| formula | case | method | remark | result |
|---|---|---|---|---|
| the aqueous oxidation of the Ga-As bond of GaCl2(H2O)-AsH2 (a cluster model of GaAs) by H2O2 | 3 further explicit waters, etchant at 1 mol/L, multistep oxidation | LC-ωPBE-D3(BJ)/SMD//B3LYP-D4 | this method missed its lab check; in ωB97M-V/SMD it lies below a neighboring minimum, so is no barrier from that side; includes the metal's uptake of water; the metal may hold too few waters | free energy of the second transition state (Ga–As bond breaking) relative to the isolated reactants at 25 °C -275.0 kJ/mol |
| reaction Ir(cod)(Cp)* + O* → Ir(cod)* + cyclo[CH(O)CHCHCHCH]* on Ir(211) | cod: 1,5-cyclooctadiene | rev-vdW-DF2 | this method missed its lab check; the path may rise further; a much lower path may exist; only an estimate, as no saddle converged | E_TS − E_IS, with the reactants adsorbed separately as the initial state 1.62 eV |
| the reaction CCC* → C2* + C* on Mo(111) | - | harmonic transition-state theory on optB88-vdW//rev-vdW-DF2 | the same calculation in rev-vdW-DF2 missed its lab check on barriers | log10 k_f(200 °C) in s⁻¹ 5.9; log10 k_f(300 °C) in s⁻¹ 7.1; log10 k_f(400 °C) in s⁻¹ 8.0; log10 of the reverse rate constant in s⁻¹ at 300 °C, per site at unit coverages -2.1 |
| hydrogenated amorphous silicon carbonitride (SiCN:H) with 39% H (modelled as Si36N22C28H54) | reaction Si-N + HBr → Si-Br + H-N of one molecule with one Si-N bond, at one 1.76 Å bond picked as typical, with the attacked Si bonded to 1 H, 1 N and 2 C, and the leaving N to 3 Si at angles of 106° and 117° to the bond | PBE0-D3(BJ) on r2SCAN+rVV10 geometries | barely checked against measurements; the glass is a bond-switching model; probably about 0.2 eV too low, to judge by coupled cluster on molecules; the highest of 2 saddles | reaction barrier measured from the free molecule and the empty glass 0.25 eV |
| gas-phase reaction Al(iPr-amd)Cl2 → Al(iPr-amd)Cl + Cl | iPr-amd: N,N'-diisopropylacetamidinate | rev-vdW-DF2//PBE0-D3(BJ) | not checked against measurements | reaction enthalpy at 298 K 500.5 kJ/mol |
| clean (110) surface of tungsten | reaction Mo(cht)(CO)3 → Mo(cht)(CO)2* + CO* (Mo(cht)(CO)3 = tricarbonyl(cycloheptatriene)molybdenum) at a full inhibitor layer of bis(dimethylamino)dimethylsilane (bound by SiMe2(NMe2)2 → SiC4H12N* + C2H6N*; 1.3 per nm²), 1.48 nm² surface unit cell, gas-phase pressure of 10 Pa | transition-state theory on optB88-vdW//r2SCAN+rVV10 | not checked against measurements; a spectator ligand has slipped on or left its metal; from a constrained structure, not a true saddle; the inhibitors move aside, over an unknown barrier; the rate leaves out the wait in a deeper state, so may be far too fast; the top may be a constrained point on the way into the layer; with estimated vibrations | base-10 logarithm of the reverse rate coefficient in s⁻¹ at 250 °C -19.4 |
| bare Ru(0001) | (1-ethyl-1,4-cyclohexadiene)(ethylbenzene)ruthenium adsorbed on a full inhibitor layer of 3-hexyne (bound by hexyne → C6H9* + ½ H2; 3.2 per nm²), less one molecule per cell,, 1.57 nm² cell, gas at 10 Pa | transition-state theory on rev-vdW-DF2//r2SCAN+rVV10 | not checked against measurements; with estimated vibrations | log10(equilibrium coverage) of the molecularly adsorbed species at 250 °C, as a fraction of sites and with reactions neglected -10.5 |
| amorphous HfO2 with 6.7 OH/nm² | reaction [C3H7O]* + HfCp(NMe2)3 → NMe2* + [C3H7O]Hf(C5H5)(NMe2)2 (HfCp(NMe2)3 = (cyclopentadienyl)tris(dimethylamido)hafnium) at a full inhibitor layer of isopropanol (bound by iPrOH + OH* → C3H7O* + H2O; 5.0 per nm²), 1.19 nm² surface unit cell, gas-phase pressure of 10 Pa | transition-state theory on ωB97M-V//r2SCAN+rVV10 | not checked against measurements; from a constrained structure, not a true saddle; one patch of a glass that a learned potential made; with estimated vibrations | Arrhenius activation energy at 250 °C, relative to the adsorbed state 4.72 eV; log10[k(250 °C)/s⁻¹] for the adsorbed precursor state reacting -37.3; log10 of the probability of reaction per gas-surface collision at 250 °C -48.9 |